Computed values

[PET-MAD-S 1.6 (machine-learned potential)] InMg2SrGe (I4mm, No. 107): elastic constant C44 = 34.79 GPa, Poisson's ratio (Hill average) = 0.217, longitudinal speed of sound in a polycrystal = 4.353 km/s, transverse speed of sound in a polycrystal = 2.617 km/s, elastic Debye temperature = 292.7 K